Calculated properties

Au₂YMg (P6₃/mmc, No. 194) by PET-OMAD-S (machine-learned potential) → bulk elastic modulus 94 GPa
CdCu₂SiS₂Se₂ (C2, No. 5), shear strain of +2.25% between the [100] and [010] directions by HSE06 hybrid DFT → nearest-neighbor distance averaged over all atoms 2.277 Å, shortest center-to-vertex distance in the Se coordination polyhedron 2.286 Å, maximum first-shell bond length around selenium 2.657 Å
Ta₂TiHfSi₈ (P2, No. 3) by PET-OMat-S (machine-learned potential) (remark: without LO-TO splitting) → ω_max(Γ) 403 cm-1
V₄O₅ (I4/m, No. 87) by DFT (PBEsol) → density of states within about 0.2 eV of the Fermi energy 0.767 states/eV per atom, spin polarization around the Fermi energy 53.93 %, maximum spin magnetic moment on a single atom 1.017 μB